Within HSE, orthorhombic CaGaLaSn [Amm2] is found to have a bulk modulus K of 50 GPa. Within HSE, monoclinic BaBrS [C2/m] is found to have an average distance from the Br site to its 4 nearest neighbors of 3.257 angstrom. Li2Sn3PbTe6 [C2/m] was studied in HSE, where its theoretical band-gap energy equals 0.00 eV. Within r²SCAN+D3(BJ), monoclinic C4H12Cl2PtS2 [P21/c] (P = 1.5 GPa) (remark: doubtful: two programs disagree under rVV10) is found to have a hole effective mass (harmonic mean over directions) of 6.373 m₀. hexagonal magnesium indium sulfide [P63mc] (+1% [1-100] uniaxial strain) was studied in r²SCAN+D3(BJ), where its ⟨ε⊥⟩ equals -0.403 %. Within HSE, hexagonal Ir2YZn3 [P6/mmm] is found to have a theoretical band-gap energy of 0.00 eV. monoclinic ReS2Se2Sn [C2/m] was studied in r²SCAN+rVV10, where its heat of formation equals -0.35 eV atom⁻¹. Within r²SCAN, tetragonal CrPd2Rh [P4/mmm] (remark: doubtful) is found to have a D_calc of 10.59 g/cc, an average nearest-neighbour interatomic distance of 2.731 angstrom, a cell length a of 3.862 angstrom, a unit cell dimension c of 3.868 angstrom and an average distance from the Pd site to its 12 nearest neighbors of 2.732 angstrom.